First-principles data

We ran r2SCAN on Ba6CuSb2 (P-62m) and found that its largest atomic moment is 0.15 μB, its magnetisation is 0.00 T and its size of the spin polarisation at Fermi level is 0.00 %. We ran r2SCAN+rVV10 on MoHg7P13 (P-3) (remark: the magnetic order is undecided) and found that its largest atomic moment is 1.94 μB, its magnetisation is 0.08 T and its lead of parallel spins over the best other order is 0.0 meV per magnetic atom. When Sr19O18(O2)2 (No. 123) is calculated with r2SCAN (remark: the magnetic order is undecided), the largest atomic moment is 0.27 μB, the magnetisation is 0.03 T, the size of the spin polarisation at Fermi level is 100 % and the lead of parallel spins over the best other order is 0.0 meV per magnetic atom. When Mg4VO5 (No. 87) is calculated with r2SCAN+U, the largest atomic moment is 2.20 μB, the magnetisation is 0.00 T and the lead of parallel spins over the best other order is -41 meV per magnetic atom.